DFT results

Within r²SCAN with spin-orbit coupling, zinc telluride (F-43m, no. 216) is found to have a r²SCAN valence-band split-off gap Δso of 0.866 eV, a r²SCAN spin-splitting energy ΔE at the VBM of 0.000 meV, a CBM spin splitting (r2SCAN) of 0.000 meV, a linear spin-splitting coefficient at the conduction band minimum (r2SCAN) of 0.00 eV Å and a proportion of Rashba-type spin texture at the CB edge calculated with r²SCAN of 0.00 %. InGa2As3 (Cc) was studied in r²SCAN with spin-orbit coupling, where its r²SCAN valence-band split-off gap Δso equals 0.332 eV, its r²SCAN spin-splitting energy ΔE at the VBM equals 0.000 meV, its linear spin-splitting coefficient at the valence band maximum (r2SCAN) equals 0.13 eV Å, its proportion of Rashba-type spin texture at the VB edge calculated with r²SCAN equals 65 % and its r2SCAN share of the spin texture along one axis near the VBM equals 98 %. chalcopyrite AgAlSe2 (I-42d) was studied in r²SCAN with spin-orbit coupling, where its r²SCAN valence-band split-off gap Δso equals 0.192 eV, its r²SCAN spin-splitting energy ΔE at the VBM equals 30 meV, its linear spin-splitting coefficient at the valence band maximum (r2SCAN) equals 0.35 eV Å, its proportion of Rashba-type spin texture at the VB edge calculated with r²SCAN equals 0.00 % and its r2SCAN share of the spin texture along one axis near the VBM equals 50 %. Within r²SCAN with spin-orbit coupling, Cu2ZnSiTe4 (I-4) is found to have a r²SCAN valence-band split-off gap Δso of 0.552 eV, a r²SCAN spin-splitting energy ΔE at the VBM of 0.000 meV, a linear spin-splitting coefficient at the valence band maximum (r2SCAN) of 0.10 eV Å, a proportion of Rashba-type spin texture at the VB edge calculated with r²SCAN of 0.00 % and a r2SCAN share of the spin texture along one axis near the VBM of 50 %.